formula & system & method & remark & energy of the transition state relative to the neutral dangling bond alone and HF in the gas [eV] \\
\hline
In dangling bond with two As and one O back bonds near the interface between HfO$_{2}$ and In-terminated InAs(001) & 0.3 Å into the InAs from interface 1, the upper cation-terminated (001) face of InAs against HfO2, total charge 0, reaction: among the atoms of In• + HF, a step that breaks As-In and F-H and forms As-H & HSE06 & one path at one site in one model; a more direct path may be much lower; not checked against measurements & 0.57 \\